Computed values

## Ge4SeS3 (P-1), Rh on Ge's site, an ordered alloy, on the 2i site with 2 S + 1 Se neighbours at a mean 2.48 Å
DD-RSH-CAM results
remark: a lower state may be missing
zero phonon line (hole capture at charge -1): 0.82 eV
relaxation energy (hole capture at charge -1): 0.35 eV
mean phonon energy (hole capture at charge -1): 24 meV
lower bound on the Huang Rhys factor (hole capture at charge -1): 14.6
classical barrier to nonradiative capture (hole capture at charge -1): 0.16 eV
emission peak if radiative (hole capture at charge -1): 0.47 eV

## o-hafnia (Pca2_1), complex formed by a vacant O site and Ti incorporated on the Hf sublattice (Va_O–Ti_Hf), charge -2, spin 1, on the O site with 4 Hf at a mean 2.18 Å, about C1 symmetry, nucleus: Hf with 7 O at 2.05 to 2.23 Å, 3.5 Å from the atom with the most spin
HSE06 results
remark: the electron may be partly the host's own
net spin on the atom (in its Voronoi cell): 0.003 electrons
net d spin on the atom (in its PAW sphere): 0.003 electrons

## 2H-MoS2 (P63/mmc), O on S's site next to O on S's site, 2H polytype, at the measured lattice, charge 0, D3h symmetry, local vibrational mode: the 2nd highest of 4, shared by the defect's O and O
PBEsol results
harmonic wavenumber: 517 cm-1

## intermediate minimum on the potential energy surface for the gas-phase ligand exchange TiH3Cl + BH3 → TiH4 + BH2Cl, singlet state, old and new bonds both present
ωB97X-D3(BJ) results
entropy at 298 K and 1 bar relative to the separated reactants: -143.7 J/(mol K)
Ti-B distance (additional bond between the two reactants): 2.24 Å
Ti-B Mayer bond order (additional bond between the two reactants): 0.33
Ti-H distance (additional bond between the two reactants): 1.99 Å
Ti-H Mayer bond order (additional bond between the two reactants): 0.25
total Hirshfeld charge on the first reactant's atoms: 0.08 e

## wurtzite GaN alloyed with Be and Hf at 16.7% and 16.7% of the cation sites, respectively, relaxed lattice parameters and positions (zero stress), one Ga32Be8Hf8N48 SQS, no configurational averaging
HSE06 results
remark: not checked against measurements
electromechanical coupling kt²: 9.2 %

## copper (Cu) (Fm-3m), ordered substitutional alloy with In occupying 1/16 of the Cu sites, neutral Im-3m Cu15In cell, [110] uniaxial tensile loading, all other stresses relaxed to zero
r²SCAN results
strain energy (at 1% tensile strain): 0.5 meV/atom
strain energy (at 2.5% tensile strain): 2.7 meV/atom
strain energy (at 5% tensile strain): 8.8 meV/atom
strain energy (at 6.2% tensile strain): 12.5 meV/atom
strain energy (at 7.5% tensile strain): 16.1 meV/atom
strain energy (at 10% tensile strain): 22.4 meV/atom

## bare NiAl(110), surface Al atom (bonded to 6 Ni and 3 Al, and to Cl and W of the adsorbate; 0.1 Å above the adsorbate-free surface's top heavy atom) beside intact adsorbed WCl6, coverage 1.08 per nm²
RPBE ΔSCF on r²SCAN+rVV10 geometries results
remark: its lab check passed, but had no case like this; partly dissociated, with a bond stretched by over 18%; may be in another magnetic state; at best metastable, as a reacted form is lower
core-level Al 2p3/2 binding-energy shift (relative to the substrate's own line): 0.38 eV

## Si(110) with adsorbed H covering the rest of the surface, gain peak (mostly the Si-H stretch of SiH bonded to Ge and two Si) in the infrared difference spectrum (after less before, reacting groups only, field normal to the surface, 20 cm-1 line width) of the step GeH4(g) → GeH3* + H* (at two bonded surface atoms (bare Ge and bare Ge)), A_cell = 1.3 nm²
r²SCAN+rVV10 results
remark: the product may have lower forms
harmonic wavenumber: 2150 cm-1

## amorphous In-Ga-Zn oxide (In:Ga:Zn = 2:1:3), O atom (bonded to 1 In, 1 Ga and 2 Zn at 2.04 to 2.13 Å), defect-free, quenched sample 6
HSE06 on r²SCAN geometries results
remark: such values missed their lab check; a learned potential made the glass
quadrupole coupling C_Q of ¹⁷O: 2.94 MHz

## 6-atom palladium cluster supported on bare β-Si3N4(0001), not reacted with the substrate
PBEsol results
remark: the same calculation in r2SCAN+rVV10 missed its lab check; a larger cell may hold a lower, longer shape; the surface is metastable, as it has a lower form; the flat form isn't level
energy of the heaped or upright form less the flat-lying form: 1.72 eV

## 4H-SiC (P63mc), B on Si's site next to Cl on C's site, 4H polytype, charge 0, on the C site with 4 Si at 1.88 to 1.90 Å and the Si site with 4 C at 1.88 to 1.89 Å, atom: Cl with 3 Si at 2.19 to 2.62 Å and 1 B at 2.37 Å, part of the defect
PBEsol ΔSCF on r²SCAN geometries results
remark: such values missed their lab check, which had only other elements
core-level Cl 2p binding-energy shift (relative to Cl on C's site at charge +3): -2.00 eV

## a-In-Ga-O (cation ratio In:Ga = 2:1), O atom (bonded to 2 In and 1 Ga at 1.80 to 2.11 Å), quenched structure 6, no defects
HSE06 on r²SCAN geometries results
remark: such values missed their lab check; a learned potential made the glass
quadrupole coupling C_Q of ¹⁷O: 5.95 MHz

## the gas-phase protolysis Sn(CH3)4 + CH3OH → Sn(CH3O)(CH3)3 + CH4
ωB97M-V//ωB97X-D3(BJ) results
Eckart tunneling factor at the highest transition state (100 °C): 3.2
Eckart tunneling factor at the highest transition state (200 °C): 2
Eckart tunneling factor at the highest transition state (300 °C): 1.6
Eckart tunneling factor at the highest transition state (400 °C): 1.4

## wurtzite AlN (P63mc), O on N's site next to Si on Al's site, charge 0, Cs symmetry, local vibrational mode: the highest of 2, mostly of atoms other than the defect's O and Si, in a phonon gap
r²SCAN results
remark: its lab check passed, but had no case like this
isotope shift of the harmonic wavenumber (³⁰Si in place of ²⁸Si at the defect's Si): -1.8 cm-1

## O interstitial at SiO2/polar GaN interfaces, 3.0 Å into the GaN from interface 1, the Ga face, (0001), of GaN against SiO2, bonded to 4 Ga at charge +2, bonded to 3 Ga + 1 N at charge 0
HSE06 results
remark: one site in one model; shallow levels aren't counted; includes a wider rearrangement of the stack; the defect moves or rebonds away from this site
stable charge with the Fermi level at the VBM of GaN: 2 e
stable charge with the Fermi level at the CBM of GaN: 0.00 e

## amorphous 2:3:1 indium-gallium-zinc oxide, Ga atom (bonded to 5 O; to 4 O without the defect; 3.73 Å from the defect) at an O vacancy with one H 2.9 Å away (charge -1; as H on metal; the missing O was bonded to 2 In and 2 Ga; the metals nearest to the vacant site are Zn at 0.9 Å, In at 2.2 Å, In at 2.4 Å, Ga at 2.6 Å and Zn at 3.4 Å)
r²SCAN results
remark: not checked against measurements; a learned potential made the glass; metals trap two of the electrons, and in HSE06 such forms are almost never as stable as charge +1; without the cell's charged background, about 0.2 eV higher per unit of positive charge; with the core hole its sign may differ
initial-state Ga 1s binding-energy shift (relative to its element's mean in the defect-free film): 0.04 eV
initial-state Ga 1s binding-energy shift (relative to the same atom without the defect): 0.24 eV

## O-atom transfer IrCl(CO)2(g) + N2O(g) → IrOCl(CO)2(g) + N2(g)
PBE0-D3(BJ)//ωB97X-D3(BJ) results
remark: the same calculation in ωB97M-V missed its lab check on activation energies; strong spin-orbit coupling is left out; a far lower saddle may exist
activation enthalpy at 298 K (from separated reactants, triplet path): 196.7 kJ/mol

## outward migration of fluorine at Mo(100), 1.3 F atoms/nm², from the lowest-energy site at a depth of 2.15–4.3 Å to the lowest-energy site within 2.15 Å below the surface
r²SCAN+rVV10 + harmonic transition-state theory on rescaled rev-vdW-DF2 geometries and vibrations results
remark: not checked against measurements
log10 of the rate constant in s⁻¹ (200 °C): 9.5
log10 of the rate constant in s⁻¹ (300 °C): 10.1
log10 of the rate constant in s⁻¹ (400 °C): 10.6

## monoclinic zirconium dioxide, complex formed by Sr incorporated on the Zr sublattice and F incorporated on the O sublattice (Sr_Zr–F_O), charge 0, spin 1/2, on the O site with 3 Zr at a mean 2.09 Å, about C1 symmetry, nucleus: Sr with 1 F at 2.30 Å and 6 O at 2.32 to 2.48 Å, part of the defect, 2.38 Å from the atom with the most spin
PBEsol on HSE06 geometries results
remark: this charge is never the stable one
quadrupole coupling eQVzz/h of ⁸⁷Sr: -63.2 MHz
net spin on the atom (in its Voronoi cell): 0.018 electrons

## Ru2Al3 (I4/mmm), free-standing 0.71 nm thick (001) film, 5 atomic layers, both faces Al-terminated and cut 1.26 Å above the next Ru layer, 300 K, current along [010]
RPBE on rescaled r²SCAN geometries results
remark: not checked against measurements
ballistic conductance per width: 4.48 G₀/nm
ballistic conductance per cross-sectional area: 0.480 ×10¹⁵ S/m²
ratio to the bulk's ballistic conductance per area: 1.01
ratio to the bulk's conductivity (at the same constant relaxation time): 1.18

## otherwise clean Ge(001)-2×1 under +1.5% in-plane strain, reaction SiH2Cl* → SiH2* + Cl* (decomposition of an adsorbed fragment; the group's Cl moves to a surface Ge atom that is three or more bonds from its site, and its Si atom bonds to a surface Ge atom that is two bonds from its site) at the two atoms of one dimer (Ge-SiH2Cl and Ge-Cl), lateral cell area of 2.64 nm²
r²SCAN+rVV10 results
remark: a state with two lone dangling bonds may have a lower, spin-polarized form
zero-point correction to the reaction energy: -0.02 eV

## the reactant complex of the gas-phase protolysis MoO(OH)Cl3 + H2O → MoO(OH)2Cl2 + HCl, singlet
r²SCAN-D4//ωB97X-D3(BJ) results
remark: not checked against measurements
enthalpy at 298 K relative to the separated reactants: -61.5 kJ/mol

## the reaction SiI2N(CH3)2* → SiIN(CH3)2* + I* on Si-terminated HfSi(210) (axes b < c < a)
RPBE//rev-vdW-DF2 results
remark: not checked against measurements
reaction energy (each species adsorbed separately): -0.27 eV

## SiI3CH2CHCH2 adsorbed on Co/Si-terminated CoSi2(110)
detailed balance with unit sticking on rev-vdW-DF2 results
remark: this method missed its lab check on binding energies
log10 of the desorption rate constant in s⁻¹ (200 °C): 2.5
log10 of the desorption rate constant in s⁻¹ (300 °C): 5.6
log10 of the desorption rate constant in s⁻¹ (400 °C): 7.8